DFT results

r2SCAN+rVV10 gives one ruthenium adatom on a 1×1 commensurate cobalt overlayer two atomic layers thick on Rh(111) (remark: this method missed its lab check on metal adatoms; a lower site may have been missed; it's partly embedded in the top layer; functionals disagree on its spin; the added element's arrangement is assumed) an adatom binding energy relative to the free atom (negative = bound) of -5.386 eV.

DFT (PBEsol) gives one adsorbed Ag atom on a (110)-oriented Mo substrate compressed by 1.5% along both in-plane directions (remark: the same calculation in r2SCAN+rVV10 missed its lab check on metal adatoms) an adatom binding energy relative to the free atom (negative = bound) of -3.044 eV.

r2SCAN+rVV10 gives a Bi monomer on bare TiC(100) (remark: this method missed its lab check on metal adatoms) an adatom binding energy relative to the free atom (negative = bound) of -2.273 eV.

RPBE gives a nickel adatom on iridium (110) (remark: the same calculation in r2SCAN+rVV10 missed its lab check on metal adatoms) an adatom binding energy relative to the free atom (negative = bound) of -4.278 eV.

DFT (PBEsol) gives a single Ti adatom on Pt(100) (remark: the same calculation in r2SCAN+rVV10 missed its lab check on metal adatoms; the adatom is metastable, as it's lower once it enters or rearranges the surface) an adatom binding energy relative to the free atom (negative = bound) of -8.446 eV.

RPBE predicts that a single Ir adatom on Zr(0001) (remark: the same calculation in r2SCAN+rVV10 missed its lab check on metal adatoms; the adatom is metastable, as it's lower once it enters or rearranges the surface; the program warned about an electronic state; the slab's magnetism may be an artefact) has an adatom binding energy relative to the free atom (negative = bound) of -7.667 eV.

RPBE gives a single Au adatom on Al(111) under 3% of biaxial compression (remark: the same calculation in r2SCAN+rVV10 missed its lab check on metal adatoms) an adatom binding energy relative to the free atom (negative = bound) of -2.700 eV.

r2SCAN+rVV10 gives one adsorbed Ir atom on a (0001)-oriented Ti substrate compressed by 3% along both in-plane directions (remark: this method missed its lab check on metal adatoms; the clean slab's structure differs between functionals) an adatom binding energy relative to the free atom (negative = bound) of -8.210 eV.

r2SCAN+rVV10 gives a single In adatom on bare Si(100), with buckled dimers (p(2×2)) (remark: this method missed its lab check on metal adatoms; may depend on the cell and k-mesh) an adatom binding energy relative to the free atom (negative = bound) of -2.751 eV.

HSE06+D3(BJ)//r2SCAN+rVV10 gives a H monomer on bare MgO(100) (remark: not checked against measurements) an adatom binding energy relative to the free atom (negative = bound) of -0.528 eV.

RPBE gives an indium adatom on silver (100) (remark: the same calculation in r2SCAN+rVV10 missed its lab check on metal adatoms) an adatom binding energy relative to the free atom (negative = bound) of -1.995 eV.

r2SCAN+rVV10 predicts that a rhodium adatom on niobium (110) (remark: this method missed its lab check on metal adatoms) has an adatom binding energy relative to the free atom (negative = bound) of -6.162 eV.

HSE06+D3(BJ)//r2SCAN+rVV10 predicts that a single palladium adatom supported on monolayer HfS2 in the 1T phase (remark: the same calculation in r2SCAN+rVV10 missed its lab check on metal adatoms) has an adatom binding energy relative to the free atom (negative = bound) of -3.276 eV.

DFT (PBEsol) gives a single nickel adatom supported on monolayer PtS2 in the 1T phase (remark: the same calculation in r2SCAN+rVV10 missed its lab check on metal adatoms) an adatom binding energy relative to the free atom (negative = bound) of -3.720 eV.

r2SCAN+rVV10 predicts that a single Pt adatom on monolayer h-BN under 1.5% of biaxial tension (remark: this method missed its lab check on metal adatoms) has an adatom binding energy relative to the free atom (negative = bound) of -1.808 eV.

rev-vdW-DF2 gives a single nitrogen adatom supported on monolayer SnS2 in the 1T phase (remark: not checked against measurements; the adatom is metastable, as it's lower once it enters or rearranges the surface) an adatom binding energy relative to the free atom (negative = bound) of -2.615 eV.